DFT results

Task: estimate the r2SCAN meta-GGA result for ScAgIn [P-6m2].
Answer: average Bader volume per Sc atom 13.1 Å^3, average Bader volume per Ag atom 23.9 Å^3 and average Bader volume per In atom 25.5 Å^3

Q: What does r2SCAN meta-GGA give for AuNi$_{4}$Y$_{2}$Ge$_{3}$ [P$\bar{4}$m2, No. 115]?
A: The closest Ni–Ge contact distance is 2.28 Å, the closest Ni–Au contact distance is 2.47 Å and the closest Y–Ni contact distance is 3.07 Å.

Q: What does r2SCAN+U+rVV10 give for Ti$_{2}$RbCl$_{7}$ [P2$_{1}$/m, No. 11]?
A: The m$_{e}$* along c is 5.4 m_0.

Task: estimate the r2SCAN meta-GGA result for Hf3Au2Al [Fd-3m].
Answer: mean Bader charge on hafnium atoms 1.06 e, mean Bader charge on gold atoms -2.32 e and mean Bader charge on aluminum atoms 1.48 e

Q: What does r2SCAN meta-GGA give for IrFeNbMg [F$\bar{4}$3m, No. 216]?
A: The density is 10 g/cm^3.

Q: What does r2SCAN meta-GGA give for CaIr2Al2 [P4/mbm]?
A: The real part of the dielectric function at 633 nm is -1.3 and the optical dielectric constant (imaginary part, 633 nm) is 18.

Task: estimate the r2SCAN+rVV10 result for K2YNpTe4 [P2/m].
Answer: volume per atom 36 Å3/atom

Task: estimate the r2SCAN meta-GGA result for Fe$_{2}$Sc$_{7}$Te$_{2}$ [Imm2, No. 44] (remark: metallic, and in good metals electrons carry most of the heat).
Answer: bulk-to-shear modulus ratio 1.68, longitudinal sound velocity v$_{L}$ 5.16 km s⁻¹, shear-wave speed c$_{s}$ 2.97 km s⁻¹, mean sound velocity v$_{m}$ 3.30 km s⁻¹, T$_{D}$ 352 K and theoretical minimum κ$_{L}$ 0.79 W m-1 K-1

Task: estimate the r2SCAN meta-GGA result for Zn$_{2}$CoMn [I4/mmm, No. 139].
Answer: ω$_{p}$ 4.10 eV, rms electron group velocity at E$_{F}$ 5.05 ×10⁵ m/s, product of resistivity and mean free path 15.5 ×10⁻¹⁶ Ω m², ħω_p,min 1.50 eV, maximum plasma energy ħω_p 4.90 eV and product of resistivity and electron mean free path along the most favourable axis 11.0 ×10⁻¹⁶ Ω m²

Q: What does r2SCAN meta-GGA give for ZrTaB2 [Amm2]?
A: The 4d-projected electron count per Zr site in the occupied bands is 3.0, the barycentre of the filled part of the Zr 4d band referenced to the Fermi energy is -2.35 eV, the 5d-projected electron count per Ta site in the occupied bands is 3.8, the barycentre of the filled part of the Ta 5d band referenced to the Fermi energy is -2.41 eV, the 2p-projected electron count per B site in the occupied bands is 2.5 and the barycentre of the filled part of the B 2p band referenced to the Fermi energy is -3.72 eV.

Q: What does r2SCAN meta-GGA give for AlZn$_{2}$Au$_{2}$MgSc$_{2}$ [P$\bar{4}$m2, No. 115]?
A: The volume per atom is 17 Å3/atom.

Task: estimate the r2SCAN meta-GGA result for Y2Ir5AlB2 [P4/mbm].
Answer: interband ε$_{2}$ at 0.5 eV 36, interband ε$_{2}$ at 0.75 eV 20, interband ε$_{2}$ at 1 eV 24, interband ε$_{2}$ at 1.25 eV 21, interband ε$_{2}$ at 1.5 eV 19 and interband ε$_{2}$ at 2 eV 21

Q: What does r2SCAN meta-GGA give for Pd$_{6}$Sr$_{3}$Sb$_{5}$ [Pmmn, No. 59]?
A: The mean Bader charge on strontium atoms is 1.41 e, the mean Bader charge on palladium atoms is -0.56 e and the mean Bader charge on antimony atoms is -0.18 e.

Q: What does r2SCAN meta-GGA give for SnZn$_{2}$Rh$_{4}$Ni [P4/mmm, No. 123]?
A: The volume per atom is 14 Å3/atom.

Q: What does r2SCAN+U give for NpO$_{3}$ (neptunium(VI) oxide) [I4/mcm, No. 140]?
A: The closest Np–O contact distance is 1.86 Å.

Task: estimate the r2SCAN meta-GGA result for Ag$_{2}$EuSrAs$_{2}$ [P$\bar{3}$m1, No. 164].
Answer: volume per atom 24 Å3/atom